Calculated properties

| compound | system | method | remark | result |
|---|---|---|---|---|
| thermal ALD of ZrSi2 on Si-terminated ZrSi2(021) (axes c < a < b) from Zr(CH3O)(MeCp)2(CH3), then SiH2Cl2 | doses: 10 Pa for 2 s then 100 Pa for 10 s, with 5 s purges | a mean-field microkinetic model on r2SCAN+rVV10//rev-vdW-DF2 (worse than guessing on published processes) | this model missed its lab check; the model has no sink for the precursor's carbon, so any that stays limits growth; some by-products' volatility is assumed; no growth of ZrSi2, with solid SiC favoured; that may be false, as this functional puts deposition too far uphill | net growth per cycle of silicon at a deposition temperature of 100 °C 0.00 atoms/nm²; net growth per cycle of zirconium at a deposition temperature of 100 °C 0.00 atoms/nm²; net growth per cycle of silicon at a deposition temperature of 200 °C 0.00 atoms/nm²; net growth per cycle of zirconium at a deposition temperature of 200 °C 0.00 atoms/nm²; net growth per cycle of silicon at a deposition temperature of 300 °C 0.00 atoms/nm²; net growth per cycle of zirconium at a deposition temperature of 300 °C 0.00 atoms/nm² |
| TiSi2 growth on silicon-terminated C49-TiSi2(021) (indexed with a < c < b) by thermal ALD with sequential Ti(CH3)Cl3 and SiH3Cl pulses | doses: 10 Pa for 2 s then 100 Pa for 10 s, with 5 s purges | a mean-field microkinetic model on r2SCAN+rVV10//rev-vdW-DF2 (worse than guessing on published processes) | this model missed its lab check; the model has no sink for the precursor's carbon, so any that stays limits growth; no growth of TiSi2, with solid SiC favoured; that may be false, as this functional puts deposition too far uphill | net growth per cycle of silicon at a deposition temperature of 400 °C 0.00 atoms/nm²; net growth per cycle of titanium at a deposition temperature of 400 °C 0.00 atoms/nm² |
| thermal ALD of Ti5Si3 on Si/Ti-terminated Ti5Si3(0001) from Ti(N(CH3)2)2Cl2, then Si3H8 | doses: 10 Pa for 2 s then 100 Pa for 10 s, with 5 s purges | a mean-field microkinetic model on optB88-vdW//rev-vdW-DF2 (worse than guessing on published processes) | this model missed its lab check; growth from the precursor alone may be false; the model has no sink for the precursor's carbon, so any that stays limits growth; no growth of Ti5Si3; that may be false, as this functional puts deposition too far uphill | net growth per cycle of silicon at a deposition temperature of 100 °C 0.00 atoms/nm²; net growth per cycle of titanium at a deposition temperature of 100 °C 0.00 atoms/nm²; net growth per cycle of silicon at a deposition temperature of 200 °C 0.12 atoms/nm²; net growth per cycle of titanium at a deposition temperature of 200 °C 0.059 atoms/nm² |